First-principles data

Q: What does HSE12 give for Sc2PSe in Pmmn, No. 59 ((001)-plane biaxial strain: +1.5%, cell clamped out of plane)?
A: The theoretical band gap is 0.00 eV.